Computed values

| compound | space group | theory | lightness (L*) | a* coordinate in CIELAB color space | b* value | metric chroma C*ab |
|---|---|---|---|---|---|---|
| MoHS | P21/m, No. 11 | r²SCAN+rVV10 | 63 | -1 | -1 | 1 |
| MgAg6Al6 | P6/mmm, No. 191 | r2SCAN | 87 | -2 | -1 | 2 |
| B2 GdCu | - | r2SCAN | 71 | 7 | 4 | 8 |
| Sr4P | Pm-3m, No. 221 | r²SCAN+rVV10 | 65 | -6 | -7 | 9 |
| cubic UNi2Sn | - | r2SCAN | 76 | -3 | 8 | 9 |
| SrGa2AlGe | Imm2, No. 44 | r2SCAN | 83 | -1 | 0.00 | 1 |
| Zr3Pt5 | P4/mmm, No. 123 | r2SCAN | 70 | 0.00 | -3 | 3 |
| La3Al9Ge2 | Immm, No. 71 | r2SCAN | 84 | 1 | 0.00 | 1 |
| AgAuTe2 | P4/mmm, No. 123 | r2SCAN | 71 | 6 | -10 | 12 |
| YScRh2 | P4/mmm, No. 123 | r2SCAN | 72 | 6 | 19 | 20 |
| Ir5Zn2GaB2 | P4/mbm, No. 127 | r2SCAN | 72 | 2 | 1 | 3 |
| Nb3Ru3Ge2Si | P31m, No. 157 | r2SCAN | 81 | -4 | 2 | 5 |